DFT results

SnPtS3Te (Cm), neutral S vacancy (site 3 of 6), 24-atom cell
functional: DFT-r2SCAN
density of electronic states g(E) within roughly 0.4 eV on either side of the Fermi level: 0.138 states/eV per atom

Ta4CrFe3 (P4/mmm), neutral Fe vacancy (site 1 of 2), 32-atom cell
functional: DFT-r2SCAN
average outward displacement of the defect's nearest neighbors: -0.035 Å
maximum host-atom displacement: 0.038 Å

monoclinic Rb3LaCl6(010) surface (C2/m, monoclinic), film 16.0 angstroms in thickness
functional: DFT-HSE06
calculated smallest valence-to-conduction band gap at the same k-point: 6.058 eV

Ca2MnPt4Ga3 (P-4m2), neutral Ca-on-Pt antisite (site 2 of 3), 30-atom cell, from the pure elements
functional: DFT-r2SCAN
E_form: 2.2 eV

RbIF (I4/mmm)
functional: r²SCAN+SOC
ΔHf: -2.0 eV/atom

rhombohedral ZrAl8B18 (R-3m, rhombohedral), distant dopant pair
functional: DFT-PBEsol
density of electronic states g(E) within roughly 0.4 eV on either side of the Fermi level: 0.130 states/eV per atom

YHfZn2 (P4/mmm)
functional: DFT-PBEsol
density of electronic states g(E) within roughly 0.4 eV on either side of the Fermi level: 0.721 states/eV per atom

orthorhombic TlTaSe3(001) surface (Pnma, orthorhombic), film 22.1 angstroms in thickness
functional: AM05
remark: doubtful: it includes the strain energy of another functional's geometry
surface energy γ: 0.1 J/m²

tetragonal TiMnAl2 (P4/mmm, tetragonal)
functional: DFT-HSE06
density of electronic states g(E) within roughly 0.4 eV on either side of the Fermi level: 0.377 states/eV per atom
spin polarisation of the electronic states near the Fermi level: -39.02 %
largest on-site spin moment: 3.866 μB

rhombohedral Hf3TiAl8 (R3m, rhombohedral)
functional: r²SCAN+D3(BJ)+SOC
density of electronic states g(E) within roughly 0.4 eV on either side of the Fermi level: 0.352 states/eV per atom

beta-zinc diphosphide (P21/c, monoclinic), point defect Cu_Zn (site 1 of 2), 1/8 substitution
functional: DFT-PBEsol
remark: doubtful
ΔE_sub: 0.3 eV

trigonal CsMnVCl6 (P312, trigonal), point defect H_i×, vs. pure elements, 27 atoms/cell
functional: r²SCAN+rVV10
remark: doubtful: the reference from which the result counts may be unsound
E_form: 0.4 eV

orthorhombic Ga8As3Sb5 (Amm2, orthorhombic)
functional: r²SCAN+D3(BJ)
calculated width of the largest electronic gap close to EF: 0.414 eV
calculated highest occupied to lowest unoccupied eigenvalue gap: 0.414 eV

rhombohedral TiMoC2(10-10) surface (R-3m, rhombohedral), film 5.3 angstroms in thickness
functional: DFT-r2SCAN
surface energy γ: 3.2 J/m²

hexagonal Zr2InN (P63/mmc, hexagonal), point defect Bi_In, 1/8 substitution
functional: DFT-PBEsol
ΔE_sub: 0.4 eV

orthorhombic Mg2Ir2LiZn3 (C222, orthorhombic)
functional: DFT-r2SCAN
density: 9.234 g/cm³
mean nearest-neighbour distance: 2.680 Å
unit-cell parameter a: 5.473 Å
b-axis lattice constant: 7.645 Å
lattice parameter c: 5.468 Å
average distance from Zn to its 12 nearest neighbors: 2.725 Å

hexagonal MnMoP2(11-20) surface (P63/mmc, hexagonal), film 4.8 angstroms in thickness
functional: DFT-r2SCAN
remark: doubtful
workfunction: 4.5 eV

La2YScO6 (R3)
functional: DFT-HSE06
calculated energy gap: 5.6 eV

orthorhombic Cd8S7Se (Pmm2, orthorhombic), point defect V_Cd× (site 1 of 6), vs. pure elements, 32 atoms/cell
functional: optB88-vdW
remark: doubtful: it includes the strain energy of another functional's geometry
E_form: 3.6 eV

orthorhombic YSc7N8 (Pmmm, orthorhombic), point defect Ti_Sc (site 3 of 4), 1/14 substitution
functional: DFT-r2SCAN
unit-cell parameter a: 3.199 Å
b-axis lattice constant: 4.541 Å
lattice parameter c: 12.83 Å
mean dopant–neighbour distance over the 6 closest atoms: 2.187 Å
relative change in volume per atom: -1.347 %

rhombohedral CuAl3 (R-3m, rhombohedral), point defect Sn_Al (site 1 of 4), 1/24 substitution
functional: DFT-HSE06
ΔE_sub: 1.0 eV

tetragonal LaPd6Bi (P4/mmm, tetragonal), point defect Li_Pd (next to 4 La and 8 Pd), 1/24 substitution
functional: DFT-HSE06
density of electronic states g(E) within roughly 0.4 eV on either side of the Fermi level: 0.295 states/eV per atom

monoclinic Sc6IrRh3Cu2 (Cm, monoclinic)
functional: DFT (LDA)
remark: doubtful: it includes the strain energy of another functional's geometry
enthalpy of mixing ΔH_mix from the Cmmm end members Sc3Ir2Cu and Sc3Rh2Cu: -2.876 meV per atom

rhombohedral Ca4Ag2ZnGa (R-3m, rhombohedral), point defect Li_Ag, 1/8 substitution
functional: MACE-MPA-0 (machine-learned potential)
ΔE_sub: 0.5 eV